Within r²SCAN+rVV10, In5Sn2Bi5 in C2/m is found to have a density of states at the Fermi level with spin-orbit coupling of 0.51 per eV per atom.

Within r²SCAN+rVV10, BaTeSe in Amm2 is found to have a density of states at the Fermi level with spin-orbit coupling of 0.22 per eV per atom.

BaNiHfS3 in P21/m was studied in DFT-r2SCAN, where its density of states at the Fermi level with spin-orbit coupling equals 0.14 per eV per atom.

Within DFT-r2SCAN, CaIrGaSn in Cmc21 is found to have a density of states at the Fermi level with spin-orbit coupling of 0.41 per eV per atom.

Zr5Fe2Au in I4/mcm was studied in DFT-r2SCAN, where its density of states at the Fermi level with spin-orbit coupling equals 0.81 per eV per atom.

Within DFT-r2SCAN, LaRuSn in C2/m is found to have a density of states at the Fermi level with spin-orbit coupling of 0.39 per eV per atom.

Within DFT-r2SCAN, Y5Pt4 in Pnma is found to have a density of states at the Fermi level with spin-orbit coupling of 0.69 per eV per atom and a cohesive energy including spin-orbit coupling of 5.76 eV atom⁻¹.

Within r²SCAN+rVV10, Hg2CrF2 in P4/mbm is found to have a density of states at the Fermi level with spin-orbit coupling of 0.11 per eV per atom.

Ce2UN4 in Pbam was studied in DFT-r2SCAN, where its density of states at the Fermi level with spin-orbit coupling equals 0.88 per eV per atom.

SrNiIrSn2 in I-4m2 was studied in DFT-r2SCAN, where its density of states at the Fermi level with spin-orbit coupling equals 0.55 per eV per atom.

TlMnTc2O8 in C2/m was studied in DFT-r2SCAN, where its density of states at the Fermi level with spin-orbit coupling equals 0.41 per eV per atom.

Tl3CrSn2Se6 in C2/m was studied in r²SCAN+rVV10, where its density of states at the Fermi level with spin-orbit coupling equals 0.31 per eV per atom.